{"compound": "Co2Si-type Ni2Ge", "method": "DFT-r2SCAN", "E_form [eV atom⁻¹]": -0.26, "expt.": "formation enthalpy = -26.3 kcal/mol (298 K)"}
{"compound": "MnBeO2", "space_group": "I-42d", "system": "temperature: 300", "method": "Boltzmann equation in r2SCAN+U", "mean relative phonon linewidth at room temperature (BTE, r2SCAN+U) [%]": 0.87, "off-diagonal share of the phonon thermal conductivity at room temperature in an r2SCAN+U BTE calculation [%]": 1.43}
{"compound": "BaZnSnWO6", "space_group": "R3m", "method": "DFT-r2SCAN", "mass density [g/cm^3]": 7.28, "cohesive energy per atom [eV atom⁻¹]": 5.39}
{"compound": "Sn2ZrO6", "space_group": "Pnnm", "method": "DFT-r2SCAN", "calculated bandgap [eV]": 2.56}